Computed values

At the r²SCAN shifted to the HSE06 gap level, AlZnCsF₆ (Imma) shows a photon energy hν at the 1 per micron onset of direct absorption of 9.03 eV, a computed optical absorption onset relative to Eg of 1.47 eV, a photon energy hν at the 10 per micron onset of direct absorption of 9.56 eV, an optical absorption coefficient for vertical transitions at a wavelength of 589 nm of 0.00 per μm and an ideal PCE at 0.5 μm absorber thickness (direct transitions only) of 0.0 %.
At the DFT-r2SCAN level, BaAg (Cmcm) shows a width of the hyperbolic region of 0.00 eV and a mean imaginary part of the interband dielectric function from 800 to 2500 nm of 23.
According to r²SCAN+rVV10, Sr₂GeAs₂ (P2₁/c) has a ΔHf of -1.1 eV/atom.
According to DFT-r2SCAN, Cu₄Hf₃Si₄ (Immm) has a mean imaginary part of the interband dielectric function from 800 to 2500 nm of 24.
According to DFT-r2SCAN, CoScGe (P4/nmm) has a DOS at EF of 0.35 per eV per atom.
According to r²SCAN+rVV10, Ag₃TeSe (R3̄m) has an electronic density of states N(EF) with SO coupling of 0.013 per eV per atom.
At the DFT-r2SCAN level, AlZn₂Sc₂ (P4/mbm) shows a volume of 18 Å³ per atom.
At the DFT-HSE06 level, HgTlLiF₆ (P3̄1c) shows a computed band gap of 3.5 eV.
At the r²SCAN+rVV10 level, Bi₂Pd₄Ba₃ (C2/m) shows an average QTAIM atomic volume of Ba of 27.9 Å³, an average QTAIM atomic volume of Pd of 24.6 Å³ and an average QTAIM atomic volume of Bi of 33.7 Å³.
At the DFT-r2SCAN level, AlPd₁₂La₃ (P4/mmm) shows a volume of 18 Å³ per atom.
At the r²SCAN+rVV10 level, Hg₂NaCl₅ (P1) shows a computed minimum direct band gap of 3.22 eV and a computed band-gap energy (incl. SOC) of 2.57 eV.
According to r²SCAN+rVV10 shifted to the HSE06 gap, Tl2GeAs2S6 (P-3) has a long-wavelength index of refraction of 2.96, an ε∞ of 8.75, a real refractive index (589 nm) of 3.37, a long-wavelength birefringence of 0.268, a 589 nm birefringence of 0.493 and a photon energy hν at the 1 per micron onset of direct absorption of 1.49 eV.